Computed values

When Pa3AsN4 in R-3m (temperature: 1600) is calculated with PET-MAD corrected by r2SCAN, by classical dynamics at 300 K, the linear CTE at 300 K (MD, DFT-corrected potential) is 8.6 ppm/K.

We ran PET-OMat corrected by r2SCAN, by classical dynamics at 300 K on NdB6 in Pm-3m (temperature: 1600) and found that its linear CTE at 300 K (MD, DFT-corrected potential) is 9.7 ppm/K.

We ran PET-MAD corrected by r2SCAN, by classical dynamics at 300 K on α-ThSi2-type lanthanum disilicide (temperature: 1200) and found that its linear CTE at 300 K (MD, DFT-corrected potential) is 14.3 ppm/K.

When Zr16N17 in P-3m1 (temperature: 1600) is calculated with PET-MAD corrected by r2SCAN, by classical dynamics at 300 K, the linear CTE at 300 K (MD, DFT-corrected potential) is 8.3 ppm/K.

When Nb4AlSb2 in I4/mcm (temperature: 1600) is calculated with PET-MAD corrected by r2SCAN, by classical dynamics at 300 K, the linear CTE at 300 K (MD, DFT-corrected potential) is 8.0 ppm/K.

We ran PET-MAD corrected by r2SCAN, by classical dynamics at 300 K on AlB2-type vanadium diboride (temperature: 1600) and found that its linear CTE at 300 K (MD, DFT-corrected potential) is 9.1 ppm/K.